DFT results

Co₅Y₂B₄ in Fmmm, No. 69
functional: r2SCAN
Y-4d N(E_F) per eV per Y atom: 0.36
Co-3d N(E_F) per eV per Co atom: 0.36
B-2p N(E_F) per eV per B atom: 0.11

AgMn₃C₄O₁₂ in R32, No. 155
functional: HSE06
calculated energy gap for one spin direction: 5.29 eV

Sn₇CoLa₃ in Amm2, No. 38
functional: r2SCAN
mean atomic volume: 26.7 Å³/atom

Sc₆N₂S in C2/m, No. 12
functional: r2SCAN
G-modulus: 40.0 GPa
modulus of elasticity: 104 GPa
transverse contraction ratio: 0.30
ρ_calc: 3.45 g cm⁻³
bulk modulus of elasticity: 85.8 GPa
Ranganathan–Ostoja-Starzewski anisotropy index: 4.0

Mn₃PbBr₈ in R3̄m, No. 166
functional: r2SCAN+U+rVV10
m_h* (ab plane): 1.6 m₀
m*_h,∥c: 10 m₀

Li2InSbS4 in P2/m
functional: HSE06
calculated E_g: 1.27 eV

SnZn₃ in P1̄, No. 2
functional: r2SCAN
volume-normalized absorption cross section of a small nanosphere in water (400–700 nm): 5.6 μm²/μm³
volume-normalized absorption cross section of a small nanosphere in water (700–1350 nm): 2.0 μm²/μm³

sigma-phase AlNb₂
functional: r2SCAN
per-atom electron population of the occupied Nb(4d) states: 4.3
niobium 4d band centre (filled states only, Fermi level at zero): -1.88 eV
per-atom electron population of the occupied Al(3p) states: 2.2
aluminum 3p band centre (filled states only, Fermi level at zero): -2.86 eV

GeTe₃ in Pmm2, No. 25
functional: r2SCAN+rVV10
Ge-site V_zz: 2.47 ×10²¹ V/m²
quadrupole asymmetry parameter for germanium: 0.74
absolute value of the nuclear quadrupole coupling constant of germanium: 11.7 MHz
highest-frequency Ge NQR line: 1.86 MHz

Er4Sb3 in I-43d
functional: r2SCAN+rVV10
⟨q_Bader⟩(Er): 1.40 e
⟨q_Bader⟩(Sb): -1.87 e

Pd₉Ti₂Y in P4/mmm, No. 123
functional: r2SCAN
real part of the dielectric constant at a wavelength of 633 nm: -0.72
Im(ε) at 633 nm: 44

SnInCu in C2/m, No. 12
functional: r2SCAN
D(E_F): 0.37 per eV per atom

SrCa7Mn5Ti3O23 in P1
functional: HSE06
size of the largest magnetic moment inside any manganese atomic sphere: 3.23 μB

GeTaF7 in P21/m
functional: r2SCAN+rVV10
electron effective mass: 7.20 m₀

Nb₂MnSr₃O₉ in P3̄m1, No. 164
functional: HSE06
size of the largest magnetic moment inside any manganese atomic sphere: 4.16 μB

SnZr₂Th in Cmcm, No. 63
functional: r2SCAN
unscreened Drude plasma frequency ħω_p: 2.45 eV
smallest principal Drude plasma energy ħω_p: 1.88 eV
first (lowest) plasmon energy: 15.00 eV
solar absorptance of an opaque sample: 44 %
VLT (10 nm film): 23 %
spectral width of the hyperbolic regime: 0.00 eV

BiTlNa₂Se₄ in P2/m, No. 10
functional: r2SCAN+rVV10
conduction-band effective mass at 11° from the a axis: 0.25 m₀
effective electron mass in the b direction: 0.26 m₀
effective mass of electrons at an angle of 11° to the normal of the ab plane: 0.35 m₀

WNbCa₂N₅ in Cmc2₁, No. 36
functional: r2SCAN
E_f: -1.12 eV atom⁻¹

Na2U2HfSe6 in C2/m
functional: r2SCAN+rVV10
E_f: -1.53 eV atom⁻¹

Cu₂CsSbCl₆ in R3̄, No. 148
functional: r2SCAN+rVV10
minimum Cu–Cl interatomic distance: 2.22 Å
minimum Sb–Cl interatomic distance: 2.67 Å
minimum Cs–Cl interatomic distance: 3.41 Å

Ga₂Pd₃Mg₂ in C2/m, No. 12
functional: r2SCAN
ħω_p: 5.85 eV
root-mean-square Fermi velocity: 8.91 ×10⁵ m/s
product of resistivity and mean free path: 13.1 ×10⁻¹⁶ Ω m²
minimum unscreened plasma frequency: 5.62 eV
highest plasma frequency ω_p in any direction: 5.98 eV
electrical resistivity times electron mean free path (ρ·λ) for transport along the best axis: 12.8 ×10⁻¹⁶ Ω m²

MgKI₂Cl in P2₁/m, No. 11
functional: r2SCAN+rVV10
per-atom electron population of the occupied K(3p) states: 6.0
occupied K 3p band center relative to the valence band maximum: -12.41 eV
per-atom electron population of the occupied I(5p) states: 5.7
occupied I 5p band center relative to the valence band maximum: -1.33 eV
per-atom electron population of the occupied Cl(3p) states: 5.8
occupied Cl 3p band center relative to the valence band maximum: -1.92 eV

C₁₄H₈ClCuN₅O₄ in Cc, No. 9
functional: r2SCAN+rVV10
C44: 4.7 GPa
C55: 8.2 GPa
C66: 6.9 GPa
C15: -5.7 GPa
C25: -4.4 GPa
C35: 0.5 GPa

Al₃Rh₂NiTiHf₂ in Amm2, No. 38
functional: r2SCAN
Rh-site V_zz: 16.5 ×10²¹ V/m²
quadrupole asymmetry parameter for rhodium: 0.14

Au₆Tl₄S₅ in P31m, No. 157
functional: r2SCAN+rVV10
⟨q_Bader⟩(Tl): 0.62 e
⟨q_Bader⟩(Au): 0.03 e
⟨q_Bader⟩(S): -0.53 e

BiSbF₈ in P2₁/m, No. 11
functional: r2SCAN+rVV10
G-modulus: 15.7 GPa
modulus of elasticity: 41.4 GPa
transverse contraction ratio: 0.32
ρ_calc: 5.61 g cm⁻³
bulk modulus of elasticity: 36.5 GPa
Ranganathan–Ostoja-Starzewski anisotropy index: 0.47

La3Rh2Cu2Ge2Si2 in Immm
functional: r2SCAN
per-atom electron population of the occupied La(5d) states: 2.2
lanthanum 5d band centre (filled states only, Fermi level at zero): -2.46 eV
per-atom electron population of the occupied La(4f) states: 0.2
lanthanum 4f band centre (filled states only, Fermi level at zero): -1.97 eV
per-atom electron population of the occupied Rh(4d) states: 8.3
rhodium 4d band centre (filled states only, Fermi level at zero): -3.29 eV

NiVLaP₂ in I4̄m2, No. 119
functional: r2SCAN
absolute value of the nuclear quadrupole coupling constant of vanadium: 1.10 MHz
highest-frequency V NQR line: 0.236 MHz
Ni-site V_zz: 1.85 ×10²¹ V/m²
quadrupole asymmetry parameter for nickel: 0.00
absolute value of the nuclear quadrupole coupling constant of nickel: 7.24 MHz
highest-frequency Ni NQR line: 3.62 MHz

Ta₆SrCs₂Cl₁₈ in R3̄, No. 148
functional: r2SCAN+rVV10
mean atomic volume: 24.9 Å³/atom

GaPd₃Li in Cmcm, No. 63
functional: r2SCAN
absorptive part ε_2 of the interband dielectric function averaged from 800 to 2500 nm: 29

scheelite-type ZnCaF₄
functional: r2SCAN
Ca-site V_zz: -0.52 ×10²¹ V/m²
quadrupole asymmetry parameter for calcium: 0.00
absolute value of the nuclear quadrupole coupling constant of calcium: 0.517 MHz
highest-frequency Ca NQR line: 0.111 MHz
Zn-site V_zz: 3.07 ×10²¹ V/m²
quadrupole asymmetry parameter for zinc: 0.00

AmO2(IO3)2 in P21/c
functional: r2SCAN+rVV10 shifted to the HSE06 gap
589 nm refractive index along an indicatrix axis inclined at 56° to a: 2.06
n (λ = 589 nm, E at 28° to c): 2.23
n (E ∥ b, λ = 589 nm): 2.25